Calculated properties

formula, space group, method, result, lab value
TlBaBr3, Pnma, HSE06 hybrid DFT, theoretical band gap 4.73 eV, -
PH3, "R3m, no. 160", r2SCAN+D4, density 0.89 g/cm³; energy above competing phases 15 meV/atom, PH3 (phase not stated): density = 0.896 g/cm³ (103 K)
IrSCl3, "C2, no. 5", r2SCAN+rVV10, volume 24.4 Å³ per atom, -
LiMn2FeO4, "I-4, no. 82", r2SCAN+U, net moment 0.62 μB per atom, -
CeNiOs2B2, "Cmmm, no. 65", r2SCAN meta-GGA, volume 12.7 Å³ per atom, -
VFeCoSi, "F-43m, no. 216", r2SCAN meta-GGA, shear modulus 113 GPa; Young's modulus 293 GPa, -
Cs2MnBr4, "Pnma, no. 62", r2SCAN+rVV10, energy of formation -1.73 eV per atom, -
V4HO5, "C2, no. 5", r2SCAN+U, lead of parallel spins over the best other order -61 meV per magnetic atom, -